* LiInPo2 in P-4m2: DFT-r2SCAN net magnetic moment 0.00 μB/atom
* CsAl(PO4)F in #143: HSEsol calculated band gap 6.76 eV
* NbWFe4 in P63mc: DFT-r2SCAN formation energy 0.06 eV/atom
* LiSi3BO8 in P-4: DFT-r2SCAN volume 11.2 Å³/atom
* Li3Y3SnF16 in P-4: DFT-r2SCAN bulk modulus 79 GPa
* MgVO2 in #166: DFT-HSE06 volume 9.6 Å³/atom
* Fe9(OH)27·5H2O in #1: r²SCAN+U+rVV10 volume 8.0 Å³/atom
* Zn2Ti2O5 in Pmn21: r²SCAN+U net magnetic moment 0.00 μB/atom